{"formula": "step with initial state CN* and final state C* + N* on Mo (110)", "xc": "rev-vdW-DF2", "remark": "this method missed its lab check", "transition-state energy relative to the adsorbed reactant [eV]": 1.45}
{"formula": "the reaction CH3CO* → CH2CO* + H* on Rh(111)", "xc": "rev-vdW-DF2", "remark": "this method missed its lab check", "transition-state energy relative to the adsorbed reactant [eV]": 0.73}
{"formula": "reaction Ni(Me-amd)2* → Ni(CH3NC(CH3)NCH2)(Me-amd)* + H* on Ni-terminated δ-Ni2Si(100) (axes b < a < c)", "case": "Me-amd: N,N'-dimethylacetamidinate", "xc": "r²SCAN+rVV10//rev-vdW-DF2", "remark": "the same calculation in rev-vdW-DF2 missed its lab check", "transition-state energy relative to the adsorbed reactant [eV]": 0.77, "apparent activation barrier, referenced to the gas-phase reactant [eV]": -3.85}
{"formula": "reaction SiCl2N(C(CH3)(NCH3))(CH3)* → Me-amd* + SiCl2* on Ni/Si-terminated NiSi(010) (axes b < a < c)", "case": "Me-amd: N,N'-dimethylacetamidinate", "xc": "r²SCAN+rVV10//rev-vdW-DF2", "remark": "the same calculation in rev-vdW-DF2 missed its lab check", "transition-state energy relative to the adsorbed reactant [eV]": 0.50}
{"formula": "CH₂NCH₂(ads) → CH₂NCH(ads) + H(ads) on the Ir(111) surface", "xc": "r²SCAN+rVV10//rev-vdW-DF2", "remark": "the same calculation in rev-vdW-DF2 missed its lab check", "transition-state energy relative to the adsorbed reactant [eV]": 0.49}
{"formula": "surface step [Al(C₂H₅)₂(acac)]_ads → [Al(C₂H₅)₂]_ads + [acac]_ads on the Al/Ir-terminated (110) facet of IrAl", "case": "acac: acetylacetonate", "xc": "RPBE//rev-vdW-DF2", "remark": "a bond is so stretched that an adsorbate may be little more than its pieces; the barrier may be far too high, as the path may not begin at the reactant's lowest pose; the reactant is unbound in this method, so this means little", "transition-state energy relative to the adsorbed reactant [eV]": 0.41}
{"formula": "reaction SiH3CH3* → SiH2CH3* + H* on Si-terminated ZrSi2(021) (axes c < a < b)", "xc": "RPBE//rev-vdW-DF2", "remark": "DFT didn't follow the whole path; the reactant is unbound in this method, so this means little", "transition-state energy relative to the adsorbed reactant [eV]": 0.31}
{"formula": "Ti(CH₃)Cl* decomposition to Ti(CH₃)* + Cl* on the Si termination of C49-TiSi₂(021) in the a < c < b cell setting", "xc": "r²SCAN+rVV10//rev-vdW-DF2", "remark": "the same calculation in rev-vdW-DF2 missed its lab check", "transition-state energy relative to the adsorbed reactant [eV]": 0.80}